Calculated properties

Crystal & Case & Method & Remark & Result \\
\hline
polar orthorhombic Hf$_{0.5}$Zr$_{0.5}$O$_2$ (space group 29) with cation-site Mg at 6.25% and compensating O vacancies on 3.12% of the O sublattice & (111) film, equibiaxial strain -2%, one SQS realization, cell contents Hf$_{15}$Zr$_{15}$Mg$_2$O$_{62}$ & r2SCAN+rVV10 & - & effective coordination number of O 3.4; mean bond length of O 2.117 Å \\
the reaction ScBr3* → ScBr2* + Br* on Al/Sc-terminated Al3Sc(111) precovered with 10.3 Sc per nm² & 1.16 nm² cell & harmonic transition-state theory on RPBE//rev-vdW-DF2 & may be too fast, as any rise to the separated fragments isn't counted & log10 of the reaction probability per collision from the gas (300 °C) 0.0 \\
amorphous In-Ga-Zn oxide (In:Ga:Zn = 2:1:3) & Ga atom (bonded to 5 O; 3.07 Å from the defect) at an O vacancy (charge +2; the missing O was bonded to 3 In and 1 Ga; nearest metals In at 2.2 Å, In at 2.3 Å, In at 2.5 Å, Ga at 2.6 Å and Ga at 3.1 Å) & HSE06 on r2SCAN geometries & such values missed their lab check; a learned potential made the glass & quadrupole coupling C_Q of ⁷¹Ga 6.4 MHz \\
Ga vacancy near the interface of Si$_3$N$_4$ on the polar faces of Al$_{0.25}$Ga$_{0.75}$N & 5.8 Å deep in Al$_{0.25}$Ga$_{0.75}$N, measured from interface 1 (metal-polar (0001) face of Al$_{0.25}$Ga$_{0.75}$N against Si$_3$N$_4$), 4 N neighbours & HSE06 & one site in one model & net spin moment (charge state -2) 1 μB; shortest distance across the vacancy, N-N (charge state -2) 3.46 Å; largest Hirshfeld spin of one atom, on N (charge state -2) 0.74 μB \\
reaction MoCp2Cl2* → MoCp2Cl* + Cl* on Mo(110) precovered with 3.4 C2H5 per nm² & 1.75 nm² of surface per periodic cell & harmonic transition-state theory on r2SCAN+rVV10//rev-vdW-DF2 & the same calculation in rev-vdW-DF2 missed its lab check on clean surfaces' barriers; any barrier to entering the layer is left out; may be too fast, as any rise to the separated fragments isn't counted & log10 of the reaction probability per collision from the gas (300 °C, if the layer doesn't block it) 0.0 \\
rock salt Zn0.67Mg0.33O with In on 4.17% of the cation sites and compensating vacancies on 2.08% of the cation sites & stress-free, one quasi-random Zn29Mg16In2O48 cell & PBEsol & not checked against measurements & lattice constant a 4.265 Å \\
HCOOH(a) → HCOO(a) + H(a) on Ru(0001) precovered with 1.3 2,4-dimethylpentadienyl/nm² & 1.59 nm² cell, dmpd: 2,4-dimethylpentadienyl & harmonic transition-state theory on r2SCAN+rVV10//rev-vdW-DF2 & the same calculation in rev-vdW-DF2 missed its lab check on clean surfaces' barriers & log10 of the forward rate constant in s⁻¹ (200 °C) 13.0; log10 of the forward rate constant in s⁻¹ (300 °C) 13.1; log10 of the forward rate constant in s⁻¹ (400 °C) 13.1; log10 of the backward rate constant in s⁻¹ (300 °C, per site at unit coverages) 0.7 \\
the aqueous cleavage of the Si-O bond of Si(OH)2F-OSiH3 (a cluster model of SiO2) by two HF & 3 further explicit waters, etchant at 1 mol/L, its parts already together, a second alternative to the lowest path found, associative path & ωB97M-V/C-PCM//B3LYP-D4 & this method missed its lab check & Gibbs energy barrier at 25 °C (largest rise from the reactants or any minimum reached first) 58.6 kJ/mol \\
fivefold-coordinated site on the α-AlF$_3$ (01-12) surface & ligand transfer F* + TiCl4 → Cl* + TiFCl3, which hands Cl to a top Al atom (originally bonded to 5 F; already with 1 Cl in place of as many F), simulation cell with a 1.92 nm² cross-section parallel to the surface & rev-vdW-DF2//r2SCAN+rVV10 & r2SCAN+rVV10 missed its lab check on barriers; no saddle was found; other bonds change too; the barrier may be largely the molecule's release from another site; the ligand ends on another atom & activation barrier (from the adsorbed state) 1.39 eV \\
gas-phase reaction CHCCHCCO → CHCCCCO + H & - & RPBE//PBE0-D3(BJ) & - & reaction enthalpy at 298 K 301.2 kJ/mol \\
fluorine-on-oxygen substitutional defect in amorphous indium-gallium-zinc oxide (In:Ga:Zn molar ratio of 1:4:1) & O site with O–Ga bonds of 1.81, 1.93 and 1.94 Å before defect formation, ε$_F$ at the CBM, μ = ½E(F$_2$) and ½E(O$_2$) & HSE06 (relaxed in HSE06) & a learned potential made the glass; not checked against measurements; one site in one model & formation energy (charge +1) -0.25 eV \\
amorphous In-Ga oxide (In:Ga = 1:1) & In atom (bonded to 5 O at 2.06 to 2.18 Å), defect-free, quenched sample 6 & LAK on r2SCAN geometries & such values missed their lab check, which had only other elements; a learned potential made the glass & quadrupole coupling C_Q of ¹¹⁵In 415 MHz \\
zircon (O$_4$SiZr) & Y dopant on a Zr site (Y$_\text{Zr}$), charge +1, spin 1, about C1 symmetry, nucleus: Y with 8 O at 2.20 to 2.61 Å, part of the defect, 2.61 Å from the atom with the most spin & r2SCAN on HSE06 geometries & - & net spin on the atom (in its Voronoi cell) 0.002 electrons \\
CH4 adsorbed on Si-terminated tetragonal MoSi2(112) precovered with 6.5 CH3 per nm² & 1.24 nm² cell & r2SCAN+rVV10//rev-vdW-DF2 & the same calculation in rev-vdW-DF2 missed its lab check on clean surfaces; the surface itself rearranges; the layer has a lower arrangement that the search missed; may include a further rebuilding of the surface & adsorption energy (negative if bound) -0.14 eV; change in adsorption energy from the clean surface (positive if weaker) 0.01 eV \\
otherwise clean AlAs(110) & reaction CH3* + H* → CH4(g) (recombinative desorption) at two bonded surface atoms (Al-CH3 and As-H), 1.36 nm² cell & HSE06-D3(BJ)//r2SCAN+rVV10 & its k-points omit Γ, so the gap may be too wide & calculated gap of the thin slab with its surface states (before the step) 2.26 eV; highest occupied level of the slab (before the step, relative to vacuum) -5.90 eV; lowest unoccupied level of the slab (before the step, relative to vacuum) -3.65 eV; calculated gap of the thin slab with its surface states (at the transition state) 2.27 eV; calculated gap of the thin slab with its surface states (after the step, with any gaseous product gone) 2.20 eV; highest occupied level of the slab (after the step, with any gaseous product gone, relative to vacuum) -6.00 eV \\
Si$_{30}$C$_{10}$O$_{55}$H$_{30}$ model of organosilicate glass (SiCOH) with a methyl-to-silicon ratio of 1:3 & reaction Si-CH3 + H2S → Si-SH + CH4 of one molecule with one Si-CH3 bond, for one representative 1.84 Å Si–C bond, attacked Si coordinated by 3 O and 1 C, leaving C by 3 H and 1 Si, at 110°, 111° and 111° to the breaking bond & rev-vdW-DF2 on r2SCAN+rVV10 geometries & barely checked against measurements; the glass is a bond-switching model; probably about 0.2 eV too low, to judge by coupled cluster on molecules; the saddle has a second imaginary mode & transition-state energy (relative to the free gas and the empty glass) 2.45 eV; activation barrier (from the molecule's lowest state beside the bond) 2.79 eV \\